Computed values

InSn in P4/mmm, at 1 GPa by DFT-PBEsol => unit cell dimension a 3.164 angstrom, cell parameter along the c axis 5.118 angstrom, ρ_calc 7.569 g cm⁻³, mean nearest-neighbour (NN) spacing 3.164 angstrom, shortest Sn–X distance (X in the first shell) 3.164 angstrom, d_max from Sn to its first coordination shell 3.399 angstrom